Calculated properties

Within GAM, V_Bi⁰ in Zr10Ga3Bi3 (space group P-62m, No. 189) (32-atom cell) is found to have a density of states within about 0.4 eV of the Fermi level of 0.800 states/eV per atom.
Mo_Nb⁰ in Ti2NbMo5 (space group I4/mmm, No. 139) (32-atom cell) was studied in AM05, where its density of states within about 0.4 eV of the Fermi level equals 0.982 states/eV per atom.
Within SOGGA, a neutral B interstitial in ZrCuAl (space group P-6m2) (36-atom cell) is found to have a density of states within about 0.4 eV of the Fermi level of 0.570 states/eV per atom.
Within rSCAN, WHfS4 (space group C2/m, No. 12) is found to have a density of states within about 0.4 eV of the Fermi level of 0.484 states/eV per atom.